DFT results

Cl2 P6 Se1 Si1 (P2$_1$/c, monoclinic) / r²SCAN+rVV10 / formation enthalpy -0.43 eV per atom
vaterite-type dysprosium borate (C2/c, monoclinic) / DFT-HSE06 (remark: 4f levels left out) / theoretical band-gap energy 7.25 eV
Ag2 Au1 Ta1 Te4 (P-42m, tetragonal), temperature: 300 / r²SCAN+rVV10 / lattice contribution to the thermal conductivity at room temperature, maximized over direction (Boltzmann equation, r2SCAN functional) 2.67 W m-1 K-1 / directionally averaged lattice thermal conductivity κ$_l$ at room temperature for a monoisotopic composition (Peierls–Boltzmann equation, r2SCAN) 2.22 W m-1 K-1 / 4ph scattering rate Γ$_{4ph}$ normalised by the total rate for heat-carrying modes at room temperature (BTE with r2SCAN force constants) 27.9 % / Λ$_{50}$ at room temperature (phonon BTE, r2SCAN) 93.3 nm / lattice thermal conductivity κ$_a$ at room temperature from r2SCAN BTE calculations 1.99 W m-1 K-1 / component of the lattice thermal conductivity tensor along b at room temperature (DFT-r2SCAN, BTE) 1.99 W m-1 K-1
Te3O7 (C2/c) / HSE06+D3 / magnetic moment per atom 0.00 μB/atom
HgF$_2$ (mercuric fluoride) (P4$_2$/mnm, tetragonal) / DFT-HSE06 / theoretical direct band gap 2.99 eV
YSc3O6 (Ia-3), temperature: 300, mass of: Y, mass: 45.0 / Boltzmann equation in r²SCAN, with Y's mass set to 45 / share of κ$_{lat}$ due to interband phonon tunnelling at room temperature (r2SCAN, Boltzmann equation, mass substitution on one element) 12.00 % / Γ$_{4ph}$/Γ$_{total}$ of heat-carrying phonons at room temperature (r2SCAN, BTE, mass of one element changed) 3.0 % / phonon mean free path at 50% cumulative lattice thermal conductivity at room temperature (BTE, r2SCAN, one element's mass changed) 56.7 nm / κ$_L$ along a at room temperature (BTE, r2SCAN, one element's mass modified) 9.80 W m-1 K-1 / κ$_L$ along b at room temperature (r2SCAN, phonon BTE, modified mass for one element) 9.80 W m-1 K-1 / lattice thermal conductivity along the c axis at room temperature (BTE, r2SCAN, one element's mass modified) 9.80 W m-1 K-1
Bi2Al4O9 (Pbam) / r²SCAN+rVV10 / highest nuclear quadrupole resonance frequency of ²⁰⁹Bi 93.8 MHz
K1 Lu1 Pt2 (R-3m, rhombohedral) / r²SCAN+rVV10 / theoretical density 9.62 g/cm³ / decomposition energy (negative if stable) 452 meV per atom / atomisation energy per atom 4.90 eV per atom / density of states at the Fermi level 0.15 per eV per atom
ScZrMo2C4 (P-3m1), spin-orbit: if heavy / isotropic Eliashberg theory in r²SCAN / r2SCAN-based isotropic Migdal–Eliashberg critical temperature corrected for spin-orbit interaction where applicable 15.4 K
Ca1 Os3 Pt1 Sb12 (R-3, rhombohedral) / DFT-r2SCAN / theoretical density 9.12 g/cm³ / decomposition energy (negative if stable) -21 meV per atom / atomisation energy per atom 3.99 eV per atom
Al1 Be2 Cu1 O4 (P-3m1, trigonal), temperature: 300 / r²SCAN+U / lattice thermal conductivity along the most conductive direction at room temperature (BTE, r2SCAN+U) 102.89 W m-1 K-1 / directionally averaged isotopically pure lattice thermal conductivity κ$_{lat}$ at room temperature from the Boltzmann transport equation with r²SCAN+U 89.20 W m-1 K-1 / four-phonon contribution to the total scattering rate of heat-carrying phonons at room temperature (BTE, r2SCAN+U) 5.6 % / phonon mean free path at 50% cumulative lattice thermal conductivity at room temperature (BTE, r2SCAN+U) 54.6 nm / r2SCAN+U phonon thermal conductivity in the a direction at room temperature from Boltzmann transport theory 102.89 W m-1 K-1 / κ$_{lat}$,b (300 K, BTE, r²SCAN+U) 102.89 W m-1 K-1
Ag1 Cu1 Si1 Te3 (Cc, monoclinic), temperature: 600, bands: hse06, carriers: electrons, doping: 19 / AMSET without the carriers' screening of phonons (r²SCAN's bands fitted to HSE06's, with spin-orbit coupling) / Fröhlich scattering fraction for electrons in the impurity-free crystal at 600 K 78 % / polar optical phonon scattering rate of electrons in the pure crystal at 600 K 24.6 per ps / AMSET-predicted Seebeck coefficient α at 600 K for 10¹⁹ cm⁻³ electron doping -221 μV K⁻¹